DFT results

We ran rev-vdW-DF2 on Hf(cyclo[CCHCHCHCH])Cp adsorbed on Si-terminated HfSi(210) (axes b < c < a) and found that its maximum C–C bond distance in the adsorbate is 1.47 Å.